According to PET-OMAD-S (machine-learned potential), NaScS2 in R-3m has an atomic volume of 19.7 A^3/atom.

At the GGA-PBEsol level, alpha-zirconium shows a resistivity–mean free path product in the basal plane of 14.99 10⁻¹⁶ Ω m² and a ρλ figure of merit for c-axis transport of 9.366 10⁻¹⁶ Ω m².